DFT results

Calculations on Cl<sub>2</sub>O<sub>2</sub>PmSm (space group #99) with HSE06 (remark: 4f levels left out) yield a calculated VBM–CBM gap of 6.16 eV.

Calculations on Mg5PtAu6 (space group Immm) with r2SCAN yield a calculated VBM–CBM gap of 0.00 eV.